Simulation summary

compound & space group & case & method & remark & result \\
\hline
Ga4Ti2Dy & I4/mmm, #139 & H interstitial & r²SCAN & 4f moments left out & binding energy of an extra hydrogen atom to the host lattice 0.22 eV; volume occupied by a single inserted H atom 1.0 Å^3; change in total magnetic moment of the cell on adding one H atom 1.78 μB \\
SrEuF4 & P4/mmm & - & r²SCAN & - & elongation of the equilibrium morphology 1; Wulff shape flatness 1; Wulff area fraction of the main facet family 100 %; mean surface energy of the equilibrium morphology 0.43 J m-2; ΔEf (5 nm particle) -4.102 eV atom⁻¹; Wulff shape sphericity Ψ 0.85 \\